First-principles data

Q: What does PET-MAD, on structures that it relaxed and DFT didn't give for the (211) surface of Zr4PtGa (I422) (remark: on the ZrPt side of (211), with the saddle 1.16 eV below the gas)?
A: The energy barrier for dissociating gaseous H2O on the surface from a machine learning force field (MLFF), with structures optimised by the same model is 0.00 eV.

Q: What does PET-MAD, on structures that it relaxed and DFT didn't give for In4AsSe3 (112) (I4/mmm) (remark: on (112), O next to In, H to As)?
A: The energy barrier for dissociating gaseous H2O on the surface from a machine learning force field (MLFF), with structures optimised by the same model is 0.33 eV, the energy barrier for H2O(ads) dissociation from a machine learning force field (MLFF), with structures optimised by the same model is 0.78 eV, the energy of the H2O dissociation transition state, optimised and evaluated with a machine-learned interatomic potential is 0.329 eV and the dissociative adsorption energy of H2O with fragments on neighboring sites, relaxed and evaluated with a machine-learned potential is 0.10 eV.